formula	space group	theory	result	measured
Ba₂ClGe₂K	Cmmm, #65	DFT (r2SCAN)	density 3.96 g/cm³; energy above competing phases 43 meV/atom; cohesive energy 3.51 eV/atom; states at Fermi level 0.12 per eV per atom	-
O₆V₂Zn	Amm2, #38	DFT (r2SCAN)	density 4.31 g/cm³; energy above competing phases 152 meV/atom; cohesive energy 5.28 eV/atom	O6V2Zn (C2): density 4350 kg/m³
Pd5CdSe	P4/mmm	DFT (r2SCAN)	density 10.47 g/cm³; energy above competing phases -31 meV/atom; cohesive energy 3.76 eV/atom; states at Fermi level 0.34 per eV per atom	-
Mo₃S₄Se₂	Cmcm, #63	r2SCAN+rVV10	density 5.58 g/cm³; energy above competing phases 0 meV/atom; cohesive energy 4.88 eV/atom	-
AgLiO₂	Pnma, #62	DFT (r2SCAN)	density 5.43 g/cm³; energy above competing phases 75 meV/atom; cohesive energy 3.36 eV/atom	-
GeLi₂Pd	F4̄3m, #216	DFT (PBEsol)	density 5.97 g/cm³; states at Fermi level 0.34 per eV per atom	-
HgInLi₂	Fm3̄m, #225	DFT (r2SCAN)	density 7.49 g/cm³; energy above competing phases 36 meV/atom; cohesive energy 1.85 eV/atom; states at Fermi level 0.29 per eV per atom	-
KSbTe₂	R3̄m, #166	DFT (r2SCAN)	density 4.82 g/cm³; energy above competing phases -5 meV/atom; cohesive energy 2.60 eV/atom	-
Hg₂LuY	Fm3̄m, #225	DFT (r2SCAN)	density 11.24 g/cm³; energy above competing phases 2 meV/atom; cohesive energy 2.89 eV/atom; states at Fermi level 0.62 per eV per atom	-
Os₅Re₄Zr₃	P3m1, #156	DFT (r2SCAN)	density 16.53 g/cm³; energy above competing phases 159 meV/atom; cohesive energy 7.52 eV/atom; states at Fermi level 0.85 per eV per atom	-
Rb₂SiTe₄	C2/m, #12	r2SCAN+rVV10	density 4.20 g/cm³; cohesive energy 3.05 eV/atom	-
Sr2LaN2	P-3m1	optB86b-vdW	density 4.66 g/cm³; energy above competing phases 5 meV/atom; states at Fermi level 0.20 per eV per atom	-